Computed values

formula & symmetry & system & method & remark & surface energy σ [J/m2] \\
\hline
monoclinic Y$_{5}$CS$_{5}$ & C2/m & (010) facet, 8.1 Å thick film & LDA & - & 0.82 \\
hexagonal HfPo & P6$_{3}$/mmc & (11$\bar{2}$0) facet, 7.4 Å thick film & PBEsol & - & 0.77 \\
hexagonal SnNi$_{2}$Sb & P$\bar{6}$m2 & (11$\bar{2}$0) facet, 9.8 Å thick film & MACE-MPA-0 (machine-learned potential) & - & 1.04 \\
tetragonal PtTiBa & P4/nmm & (101) facet, 11.6 Å thick film & HSE06 & doubtful: it includes the strain energy of another functional's geometry & 0.95 \\
Ti3CoPd2 & P4/mmm & (101) surface, 10.8 Å film & SOGGA & doubtful: it includes the strain energy of another functional's geometry & 2.53 \\
tetragonal In$_{2}$CuAsS$_{2}$ & I$\bar{4}$m2 & (100) facet, 4.1 Å thick film & r2SCAN+D3(BJ) & - & 0.54 \\
tetragonal Cr$_{8}$N & P4$_{2}$/mnm & (100) facet, 8.2 Å thick film & r2SCAN & - & 3.28 \\
tetragonal In$_{2}$YBa & P4/mmm & (110) facet, 13.8 Å thick film & WC & doubtful: it includes the strain energy of another functional's geometry & 0.71 \\
InAuCuBi & P3m1 & (11-20) surface, 8.7 Å film & PET-MAD-S 1.6 (machine-learned potential) & - & 0.69 \\
tetragonal MoVTa & P4/nmm & (100) facet, 7.8 Å thick film & TM & doubtful: it includes the strain energy of another functional's geometry & 3.30 \\
LaCoN3 & P-1 & (100) surface, 12.1 Å film & r2SCAN & - & 0.67 \\
PtCu3 & R-3m & (11-20) surface, 6.6 Å film & MEAM (force field) & - & 1.65 \\
tetragonal CoSc$_{2}$Mg & P4/mmm & (110) facet, 6.6 Å thick film & WC & doubtful: it includes the strain energy of another functional's geometry & 1.37 \\
LaZn4 & Cmcm & (110) surface, 21.3 Å film & HSE06 & doubtful: it includes the strain energy of another functional's geometry & 1.01 \\
orthorhombic In$_{4}$ZnBa & Cmcm & (110) facet, 4.5 Å thick film & r2SCAN & - & 0.59 \\
HfTiN & P3m1 & (11-20) surface, 6.2 Å film & r2SCAN+SOC & doubtful: it includes the strain energy of another functional's geometry & 2.43 \\
monoclinic Ca$_{4}$PBr$_{5}$ & C2/m & (010) facet, 4.2 Å thick film & HSE06 & - & 0.37 \\
cubic SnPdBa & P2$_{1}$3 & (001) facet, 7.1 Å thick film & HSE06 & doubtful: it includes the strain energy of another functional's geometry & 0.74 \\
tetragonal Fe$_{3}$B$_{2}$ & P4/mbm & (101) facet, 7.5 Å thick film & PBEsol & - & 3.23 \\
BaSi2 & P4332 & (001) surface, 5.0 Å film & LDA & doubtful: it includes the strain energy of another functional's geometry & 0.84 \\
Y3NiZn2Al3 & P-62m & (10-10) surface, 18.0 Å film & optB86b-vdW & doubtful: it includes the strain energy of another functional's geometry & 1.48 \\
rhombohedral ZnRh$_{2}$Sr & R$\bar{3}$m & (11$\bar{2}$0) facet, 10.9 Å thick film & vdW-DF2 & doubtful: it includes the strain energy of another functional's geometry & 1.01 \\
orthorhombic PtNaCsAs$_{2}$ & Cmcm & (100) facet, 10.2 Å thick film & r2SCAN+D3(BJ) & doubtful: it includes the strain energy of another functional's geometry & 0.50 \\
monoclinic SnTe$_{5}$ & P2/m & (100) facet, 16.4 Å thick film & PBEsol & - & 0.34 \\